DFT results

compound; space group; functional; remark; result; measured
orthorhombic MgInPS; Pmn21, no. 31; a calculation of effective masses (r2SCAN on HSE06's structure, without spin-orbit coupling); or more; largest principal effective mass of holes 50 m₀; -
BiZn2VO6; Cmcm; a learned potential, harmonic, on a structure that the potential relaxed and DFT didn't; -; "minimum optical mode frequency at Γ from a machine-learning force field (MLFF, imaginary modes negative) -38 cm^-1; MLIP highest zone-center phonon frequency without the non-analytical correction 945 cm^-1; lowest cell-doubling zone-boundary phonon frequency (MLIP, imaginary modes shown as negative) -47 cm^-1; wavenumber of the largest imaginary mode from a machine-learned force field (written as negative, 0 if absent) -47 cm^-1; highest phonon frequency from a machine-learned interatomic potential 991 cm^-1"; -
Tl5Cu9Te10; I-4; r²SCAN; -; "density 7.74 g/cm³; energy relative to competing phases 14 meV/atom; cohesive energy per atom 3.02 eV/atom; total DOS at the Fermi energy 0.37 per eV per atom"; -
hexagonal cobalt arsenide; P63/mmc, no. 194; r2SCAN+rVV10; -; "density 8.34 g/cm³; energy relative to competing phases 42 meV/atom; cohesive energy per atom 4.21 eV/atom; total DOS at the Fermi energy 0.56 per eV per atom"; CoAs (Pnma): density 8.22 g/cm³ (300 K)
hexagonal NaBeSb; P63/mmc, no. 194; GW (G0W0@r2SCAN); -; calculated band gap 1.82 eV; -
V2Al; I4/mmm; r²SCAN; -; "density 5.05 g/cm³; cohesive energy per atom 4.54 eV/atom; total DOS at the Fermi energy 0.84 per eV per atom"; -
rhombohedral YAlBr6; R3, no. 146; r2SCAN+rVV10; -; average volume per atom 30.5 Å3/atom; -
rhombohedral strontium nitride chloride; R-3m, no. 166; r²SCAN; -; E_form -1.68 eV/atom; -
rhombohedral AuScSe2; R-3m, no. 166; r2SCAN+rVV10; -; E_form -1.15 eV/atom; -
CaOsB; P4/nmm; r²SCAN; -; net magnetic moment μ 0.00 μB per atom; -
monoclinic CsHgScI6; P2/m, no. 10; r²SCAN; -; "m*_e along the lightest axis 0.37 m₀; maximum directional electron effective mass 1.09 m₀; electron effective mass for density of states calculations 0.67 m₀; splitting between the lowest and next conduction bands at the conduction band minimum 1.67 eV; smallest splitting between the lowest and next conduction bands near the conduction band minimum 1.57 eV; m_h* along the lightest direction 0.81 m₀"; -
Si6ICl2; C2/m; r2SCAN+rVV10; -; net magnetic moment μ 0.00 μB per atom; -